formula, space group, case, method, remark, result
NpSi, P21/m, -, PBEsol, doubtful: this method may have relaxed the cell to another structure than the given one, longest distance from Np to its first shell of neighbours 3.085 Å
CoPtSi4V2, Pm, -, vdW-DF-cx, -, net magnetic moment 0.0 μB/atom
Fe2GaInRh4, P4/mmm, -, SevenNet-l3i5 (machine-learned potential), -, volume 15 Å³/atom
Ni3Sb4Sr2Zr, P-4m2, -, PBEsol, -, formation energy -0.6 eV/atom
CuFePt6, P4/mmm, -, r2SCAN, -, density of states within about 0.2 eV of the Fermi level 0.766 states/eV per atom; spin polarisation near the Fermi level -6.04 %; largest spin moment on one atom 3.558 μB; orbital moment of the most magnetic element 0.064 μB
GeLiNaO6Te, R3, +1% isotropic strain within the (0001) plane, HSE06, -, computed band gap 5.0 eV
Rb2LiAuH6, I4/mmm, -0.5% uniaxial strain along [100], PBEsol+D3, doubtful, mean electron effective mass 0.87 m_e
Al3As3GaSb, P3m1, -1.2% isotropic strain within the (0001) plane, HSE06, -, strain normal to the (0001) plane 0.463 %
Au9CuLi2, Cmmm, -, r2SCAN, -, formation energy -0.2 eV/atom
Rh8Ru, I4/mmm, -1% isotropic strain within the (001) plane, GFN1-xTB (tight binding), -, "energy relative to the unstrained cell 2.724 meV/atom; mean in-plane stress, positive in tension -3.352 GPa"
As3Mo2, C2/m, "(001)-plane biaxial strain: +1.6%, cell clamped out of plane", r2SCAN, -, "density of states within about 0.2 eV of the Fermi level 0.393 states/eV per atom; energy relative to the unstrained cell 7.593 meV/atom; mean in-plane stress, positive in tension 4.137 GPa"
Hf2MoSe4Te2, P-6m2, on the lattice of W2MoSe4Te2, r²SCAN+rVV10, -, mean distance to the nearest neighbour 2.641 Å; mean distance from the Hf site to its 6 nearest neighbours 2.612 Å
Mg2Pb3S2Se3, Imm2, "uniaxial ε_[100] = +1.5%, ε⊥ = 0", r2SCAN, -, "hole mass (harmonic mean over directions) 0.296 m_e; energy relative to the unstrained cell 1.680 meV/atom; uniaxial stress, positive in tension 1.471 GPa"
Al2AsGe2PSr4, Pm, -, LDA, doubtful: it includes the strain energy of another functional's geometry, formation energy -0.7 eV/atom
AsNSc2, R-3m, -, r2SCAN, -, computed band gap 0.0 eV
Cr3Ge, Fm-3m, -0.5% isotropic strain within the (111) plane, PBEsol, -, net magnetic moment 0.4 μB/atom
FeSe2Tl, C2/m, "uniaxial ε_[010] = -3%, ε⊥ = 0", HSE03, not the ground state; doubtful, "energy relative to the unstrained cell 6.274 meV/atom; uniaxial stress, positive in tension -2.603 GPa"
Ge3S4Te2, C2/m, -, rVV10, -, density of states within about 0.2 eV of the Fermi level 0.206 states/eV per atom
Al2BaO6Sn, P4/mmm, P = 4 GPa, r2SCAN, -, volume 10 Å³/atom
Cd4SSe3, Pmm2, at the lattice parameters of Hg4SSe3, TASK, -, hole mass (harmonic mean over directions) 0.409 m_e
PuIr3B2, P6/mmm, -, r2SCAN, doubtful; without LO-TO splitting, highest zone-center phonon frequency 660 cm-1
C10H4F3NO2S, P21/c, P = 2 GPa, HSE06+D3(BJ), without LO-TO splitting, highest zone-center phonon frequency 3317 cm-1
MnBSi, P21/m, -, PBEsol+SOC, -, density of states within about 0.2 eV of the Fermi level 0.202 states/eV per atom
TiTa7, P4/mmm, +2% uniaxial strain along [001], r2SCAN, -, volume 18 Å³/atom
SSeW, P3m1, +0.75% isotropic strain within the (0001) plane, rev-vdW-DF2, -, "hole mass (harmonic mean over directions) 0.879 m_e; energy relative to the unstrained cell 1.613 meV/atom; mean in-plane stress, positive in tension 1.862 GPa"
Zn2In2GaGe, P-1, P-1 order with 33% unlike pairs, r²SCAN+SOC, -, density of states within about 0.4 eV of the Fermi level 0.333 states/eV per atom
AgMg5, I4/mcm, -, r2SCAN, -, formation energy 0.0 eV/atom
Hg2SSe3Zn2, P3m1, "(0001)-plane biaxial strain: +2.4%, cell clamped out of plane", GAM, -, "energy relative to the unstrained cell 7.975 meV/atom; mean in-plane stress, positive in tension 1.995 GPa"
HfSe8W2, P-3m1, -, PET-OMAD-S+D3(BJ) (machine-learned potential), without LO-TO splitting, highest zone-center phonon frequency 335 cm-1
Be2S5Zn3, R3m, P = 5 GPa, r2SCAN, -, hole mass (harmonic mean over directions) 0.523 m_e
Al4SbSe3, I4/mmm, -, PBEsol, -, lowest optical phonon at the zone centre (negative if imaginary) 55.84 cm⁻¹
InSb2Zn2, Fmm2, -, HSE06, -, density of states within about 0.2 eV of the Fermi level 0.228 states/eV per atom